DFT results

DFT-PBEsol gives NpS₂ (P4/nmm) a density of 9.075 g/cm³, a mean distance to the nearest neighbour of 2.751 Å, a lattice constant a of 3.853 Å, a lattice constant c of 7.424 Å and a mean distance from the S site to its first shell of neighbours of 2.768 Å.
MACE-MPA-0 (machine-learned potential) gives BiMn₂Na₃O₆ (C2) (+2.25% biaxial strain in the (001) plane, other dimensions held) an energy relative to the unstrained cell of 9.621 meV/atom and a mean in-plane stress, positive in tension of 5.006 GPa.
DFT-r2SCAN gives ScHf₂N (P6₃/mmc) (-1.5% biaxial strain in the (10-10) plane) a volume of 17.2 Å³/atom.
DFT-PBEsol gives Hf3IrPdIn3 (P-6) (-2% biaxial strain in the (11-20) plane) a calculated band gap of 0.00 eV.
optPBE-vdW predicts that MoPt2Se5Te (Cm) (+0.75% uniaxial strain along [010]) has a volume of 24.4 Å³/atom.
DFT-PBEsol predicts that W₂Al₂O₇ (C2/m) (at 2.5 GPa) has a density of states within about 0.4 eV of the Fermi level of 0.192 states/eV per atom.
DFT-r2SCAN gives W3MoO12 (I4mm) (+1.2% uniaxial strain along [100]) (remark: doubtful) an extinction coefficient at 589 nm of 0.474.
DFT-r2SCAN predicts that MgCu₂Cl₄ (I-42m) has a formation energy of -1.19 eV/atom.
DFT-r2SCAN predicts that PtHf₂Ge (P2₁/m) (on the lattice of Hf2CoGe) has a mean distance to the nearest neighbour of 2.596 Å and a mean distance from the Pt site to its 9 nearest neighbours of 2.710 Å.
DFT-r2SCAN gives A15 Nb3Pt (Pm-3n) (-1% biaxial strain in the (110) plane) a density of states within about 0.2 eV of the Fermi level of 1.253 states/eV per atom, an energy relative to the unstrained cell of 3.575 meV/atom and a mean in-plane stress, positive in tension of -3.474 GPa.
DFT-PBEsol predicts that FeCuCl₃I (P1) (remark: not the ground state) has a lattice constant a of 5.580 Å, a lattice constant b of 5.854 Å, a lattice constant c of 6.364 Å, a density of 3.485 g/cm³ and a mean distance to the nearest neighbour of 2.269 Å.
DFT-r2SCAN predicts that SnSi₇ (I-42m) has a lowest optical phonon at the zone centre (negative if imaginary) of 117.4 cm⁻¹.